Task: estimate the HSE06 result for Rb2IrInH6 (space group Fm-3m).
Answer: calculated minimum direct band gap 1.86 eV

Task: estimate the r²SCAN result for Mo2RuB2 (space group P4/mbm).
Answer: enthalpy of formation -0.3 eV/atom